Computed values

monoclinic HgMgSe2 in P2_1/m, no. 11, Li atom occupying a Hg lattice site, 25% Li
functional: r2SCAN
lattice parameter a: 3.862 Å
lattice parameter b: 6.921 Å
unit-cell parameter c: 7.218 Å
mean distance between the dopant and its 3 nearest neighbours: 2.436 Å
change in cell volume per atom: -2.506 %

rhombohedral C3Mo2Ti2 in R-3m, no. 166, B atom occupying a C lattice site (next to 6 Ti), 1 in 12
functional: r2SCAN
lattice parameter a: 3.035 Å
unit-cell parameter c: 29.36 Å
mean distance between the dopant and its 6 nearest neighbours: 2.175 Å
change in cell volume per atom: 0.851 %

tetragonal strontium thiogallate in I422, no. 97
functional: HSE06
lattice parameter a: 7.457 Å
unit-cell parameter c: 5.975 Å
calculated density: 3.551 g/cc
mean nearest-neighbour distance: 2.412 Å
average distance between Ga and its 4 nearest neighbours: 2.287 Å

monoclinic IrNa2O4 in C2/m, no. 12
functional: r2SCAN
lattice parameter a: 10.34 Å
lattice parameter b: 3.086 Å
unit-cell parameter c: 6.062 Å
calculated density: 6.028 g/cc
mean nearest-neighbour distance: 2.039 Å
∠(a, c) of the conventional cell: 120.6 degrees